DFT results

[PBEsol] Ba2ZrPbO6 in I4/m, +1.6% biaxial strain in the (001) plane, other dimensions held: ε(0) = 41.1
[rev-vdW-DF2] Sn3CdO4 in Cm: atomic volume = 16.5 Å^3/atom
[SCAN] Hf2Nb2CN3 in Pm, +1.5% biaxial strain in the (001) plane, other dimensions held: DOS near E_F (about ±0.2 eV) = 0.250 states/eV per atom
[PET-OMAD-S (machine-learned potential)] AlSb in P63/mmc: formation energy from the elements = 0.02 eV atom⁻¹ [experimental value: AlSb (F-43m): formation enthalpy -50.2 kJ/mol]
[r2SCAN] LaPbAlTiO6 in P4/nmm: atomic volume = 11.6 Å^3/atom
[LDA] In2SbI in P63mc, +1% biaxial strain in the (0001) plane: calculated min. direct gap = 0.856 eV
[PBE] HfTa2C3 in P-3m1, -2.4% biaxial strain in the (0001) plane: atomic volume = 11.3 Å^3/atom
[HSE06@PBE] MoSeTe in P-6m2, +3.6% shear strain between [11-20] and [1-100]: calculated bandgap energy = 0.89 eV
[r2SCAN+rVV10] CrSe2 in P-3m1: atomic volume = 20.3 Å^3/atom
[RPBE] Mn3Sn in P63/mmc, spins alternating (0001) planes (remark: doubtful: it includes the strain energy of another functional's geometry): energy relative to the FM-initialized state = -60.47 meV per Mn atom
[PBEsol] NbRu in Cmmm: formation energy from the elements = -0.06 eV atom⁻¹
[PET-MAD-S 1.6 (machine-learned potential)] Ta2NbSbO10 in Amm2 (remark: without LO-TO splitting): highest phonon wavenumber at q = 0 (without LO–TO splitting) = 1033 1/cm